Computed values

optB88-vdW//rev-vdW-DF2 gives the reaction MoO2I2* → MoOI2* + O* on Mo(110) precovered with 14.3 Zn per nm² (1.12 nm² cell) (remark: the same calculation in rev-vdW-DF2 missed its lab check on clean surfaces' barriers; DFT didn't follow the whole path) an energy of the transition state relative to the gas-phase reactant of -0.54 eV and an energy of the transition state less that on the clean surface, both relative to the gas of 5.21 eV.
r2SCAN+rVV10//rev-vdW-DF2 predicts that the reaction Ru(CH2CHCH2)2(cod)* → Ru(CH2CHCH2)(CH2CCH2)(cod)* + H* on Ru(0001) precovered with 7.5 NH per nm² (1.59 nm² cell, cod: 1,5-cyclooctadiene) (remark: the same calculation in rev-vdW-DF2 missed its lab check on clean surfaces' barriers; the layer has a lower arrangement that the search missed; any barrier to entering the layer is left out) has an energy of the transition state relative to the gas-phase reactant of -0.62 eV.
r2SCAN+rVV10//rev-vdW-DF2 predicts that the reaction Rh(CH2CHCHCH2)(Cp)* → Rh(cyclo[CCHCHCHCH])(CH2CHCHCH2)* + H* on Rh(111) precovered with 1.9 (Cp) per nm² (1.57 nm² cell) (remark: the same calculation in rev-vdW-DF2 missed its lab check on clean surfaces' barriers; the slab's lower magnetic state isn't used) has an energy of the transition state relative to the gas-phase reactant of -1.61 eV and an energy of the transition state less that on the clean surface, both relative to the gas of 1.14 eV.
optB88-vdW//rev-vdW-DF2 predicts that SiH$_2$Cl$_2$* scission to SiHCl$_2$* + H* on Si-terminated RhSi (011) (MnP structure type, axis convention b < a < c) precovered by 10.1 F nm⁻² (in-plane cell area 1.58 nm²) (remark: the same calculation in rev-vdW-DF2 missed its lab check on clean surfaces' barriers; the layer has a lower arrangement that the search missed; the surface itself rearranges; counts from the reactant's rearranged layer; may include a further rebuilding of the surface; any barrier to entering the layer is left out) has an energy of the transition state relative to the gas-phase reactant of -0.42 eV.
RPBE//rev-vdW-DF2 gives the reaction Si3H8* → SiH3SiH2* + SiH3* on Ru/Si-terminated CsCl-type RuSi(110) precovered with 2.1 tmm per nm² (0.97 nm² cell, tmm: trimethylenemethane) (remark: the barrier may be far too high, as the path may not begin at the reactant's lowest pose; the layer rearranges into a higher form than its reference, and a lower one may exist) an energy of the transition state relative to the gas-phase reactant of 0.05 eV.
r2SCAN+rVV10//rev-vdW-DF2 gives the reaction SiH3N(CH3)2* → N(CH3)2* + SiH3* on Si-terminated CoSi2(111) precovered with 2.7 Me-amd per nm² (1.49 nm² cell, Me-amd: N,N'-dimethylacetamidinate) (remark: the same calculation in rev-vdW-DF2 missed its lab check on clean surfaces' barriers; the layer has a lower arrangement that the search missed; the layer rearranges into a higher form than its reference, and a lower one may exist; only an estimate, as no saddle converged) an energy of the transition state relative to the gas-phase reactant of 0.62 eV.
RPBE//rev-vdW-DF2 gives the reaction (CH3)3CNH2* → CH3C(CH2)(CH3)NH2* + H* on Ir(111) precovered with 1.9 (EtCp) per nm² (1.61 nm² cell) (remark: any barrier to entering the layer is left out) an energy of the transition state relative to the gas-phase reactant of 1.34 eV.
RPBE//rev-vdW-DF2 gives the reaction Ni(EtCp)2* → Ni(cyclo[C(CHCH3)CHCHCHCH])(EtCp)* + H* on Ni/Si-terminated NiSi(111) precovered with 2.6 N(CH3)2 per nm² (in-plane cell area 1.54 nm²) (remark: any barrier to entering the layer is left out) an energy of the transition state relative to the gas-phase reactant of 1.72 eV.
RPBE//rev-vdW-DF2 predicts that the reaction Cu(hfac)(cod)* → Cu(cod)* + hfac* on Al-terminated θ-CuAl2(001) precovered with 13.7 H per nm² (1.83 nm² cell, cod: 1,5-cyclooctadiene, hfac: hexafluoroacetylacetonate) (remark: the barrier may be too high, as the path starts above the reactants' lowest state; the saddle has no imaginary mode on a rigid slab; the surface itself rearranges; the layer rearranges into a higher form than its reference, and a lower one may exist; may include a further rebuilding of the surface; any barrier to entering the layer is left out) has an energy of the transition state relative to the gas-phase reactant of 0.24 eV.
r2SCAN+rVV10//rev-vdW-DF2 gives the surface reaction AlI(a) → Al(a) + I(a) over Al/Rh-terminated RhAl(110) precovered by O at 8.9 per nm² (in-plane cell area 1.01 nm²) (remark: the same calculation in rev-vdW-DF2 missed its lab check on clean surfaces' barriers; the surface itself rearranges; may include a further rebuilding of the surface; any barrier to entering the layer is left out) an energy of the transition state relative to the gas-phase reactant of -3.71 eV.
RPBE//rev-vdW-DF2 gives the reaction Al(C2H5)3* → Al(C2H5)2* + C2H5* on Al-terminated RuAl(100) precovered with 1.9 chd per nm² (1.61 nm² cell, chd: 1,3-cyclohexadiene) (remark: the barrier may be too high, as the path starts above the reactants' lowest state) an energy of the transition state relative to the gas-phase reactant of 0.91 eV.
RPBE//rev-vdW-DF2 gives the reaction Mo((CH3)3CN)2(N(CH3)2)2* → Mo((CH3)3CN)2(CH3NCH2)(N(CH3)2)* + H* on Si-terminated tetragonal MoSi2(112) precovered with 4.8 CH3 per nm² (1.65 nm² cell) (remark: the barrier may be too high, as the path starts above the reactants' lowest state; the surface itself rearranges; the layer rearranges into a higher form than its reference, and a lower one may exist) an energy of the transition state relative to the gas-phase reactant of 3.20 eV.